At the LDA level, MAX-phase Mo2GaC (with -0.75% equibiaxial strain parallel to (0001) in the ordered crystal's frame) shows a DOS near E_F (about ±0.4 eV) of 0.569 states/eV per atom.
At the PBE0@PBE level, a (010)-oriented β-digallium triselenide surface (Cc, No. 9) (t_film = 5.8 Å) shows a calculated E_gap of 2.99 eV. In the lab, bulk Ga2Se3 (β, Cc) shows a band gap of 2.04 eV (77 K, indirect, electroabsorption).
At the PBE level, a film, in (110) orientation, of CoTi (slab thickness of about 8 Å) shows a lattice parameter along the a axis of 2.971 Å, a lattice parameter b of 4.201 Å, a nearest-neighbor distance averaged over all atoms of 2.481 Å and a geometric thickness (center to center of the outermost atoms) of 6.439 Å.
According to PBE+D3(BJ), an isolated sheet of In3GaSe3S (Pm, No. 6) (2L) has a hole conductivity effective mass (directional harmonic mean) of 2.138 mₑ.
At the r2SCAN level, a Ga-on-Al substitution in layered hexagonal aluminum nitride (P63/mmc, No. 194) (1 out of 16) shows a calculated maximum gap around the Fermi energy of 3.726 eV and a calculated HOMO-LUMO energy gap ΔE_HL of 3.726 eV. Measurements on undoped AlN (wurtzite, P63mc) find a band gap of 6.0 eV (300 K).
According to PBE, a (10-11)-oriented hcp rhodium metal surface (t_film = 6.2 Å) has a DOS near E_F (about ±0.2 eV) of 1.857 states/eV per atom.
According to PBEsol, a (001) slab of tantalum metal (Ta) (Im-3m, No. 229) (t_film = 6.6 Å) has an E_surf of 3.03 J/m². When Ta (bcc, Im-3m) is measured, the mean surface energy is 2.8 J/m².
At the MACE-MPA-0 (machine-learned potential) level, a (110)-oriented C11b TaNi2 surface (t_film = 6.7 Å) shows an E_surf of 1.97 J/m².
At the PBEsol+D3 level, a (11-20)-oriented Na3Cl2Br surface (P-6m2, No. 187) (t_film = 6.0 Å) shows an E_surf of 0.51 J/m².
At the PBEsol level, a neutral Sc vacancy in O3-NaScO2 (R-3m) (28-atom cell) shows an average outward displacement of the defect's nearest neighbors of 0.220 Å and a displacement d_max of the most displaced host atom of 0.224 Å.
According to PET-MAD-S 1.6+D3(BJ) (machine-learned potential), In4TeSeS2 (Cm, No. 8) (remark: without LO-TO splitting) has a highest Γ-point phonon frequency of 295 cm^-1.
According to LDA, Zn substituting for Si in Ti2SiGe (Pmmm) (1 in 8) (remark: doubtful: it includes the strain energy of another functional's geometry) has an energy of substitution of 0.50 eV.
According to PBE, a neutral vacant Cl site (5-fold site) in Suzuki-type Li6MgCl8 (30-atom supercell, referenced to the pure elements) (remark: doubtful: it includes the strain energy of another functional's geometry) has a formation energy of 4.43 eV.
At the LDA level, a Br-on-Se substitution (site 3 of 3) in Hg8S3Se3Te2 (P3m1, No. 156) (1 out of 9) shows a lattice parameter along the a axis of 4.297 Å, a unit-cell parameter c of 28.15 Å, a mean distance between the dopant and its 4 nearest neighbours of 2.931 Å and a relative change in volume per atom of 0.972 %.
At the PBE level, Pb substituting for Tl in Tl2VCS (P-6m2) (25% Pb) shows a mean distance between the dopant and its 4 nearest neighbours of 2.975 Å and a relative change in volume per atom of -0.233 %.
According to WC, a (11-20)-oriented Si2CGe surface (P3m1, No. 156) (t_film = 6.8 Å) has an IP of 4.39 eV.